We ran DFT-r2SCAN on BaMg4Ag2Zn (space group R-3m) and found that its shear modulus μ is 21.8 GPa, its Young's modulus is 54.7 GPa, its lateral contraction ratio ν is 0.25, its crystal density is 4.37 g/cm³, its bulk modulus is 36.1 GPa and its Ranganathan–Ostoja-Starzewski anisotropy index is 1.4.
We ran DFT-r2SCAN on anti-NiAs-type rhodium monoboride and found that its bulk elastic modulus is 295 GPa.
When Ca2Pt3CuSb4 (space group P-4m2) is calculated with DFT-r2SCAN, the zz component of the Ca electric-field-gradient tensor in its principal axis system is 0.64 ×10²¹ V/m², the η of the EFG at Ca is 0.66, the Ca quadrupolar coupling magnitude is 0.632 MHz, the highest nuclear quadrupole resonance frequency of calcium is 0.129 MHz, the zz component of the Cu electric-field-gradient tensor in its principal axis system is -0.93 ×10²¹ V/m² and the η of the EFG at Cu is 0.00.
When Rb2NaPuBr5 (space group Cmc2_1) is calculated with r²SCAN+U, the average QTAIM atomic volume of Rb is 29.6 Å³, the average QTAIM atomic volume of Na is 10.4 Å³, the average QTAIM atomic volume of Pu is 25.9 Å³ and the average QTAIM atomic volume of Br is 45.0 Å³.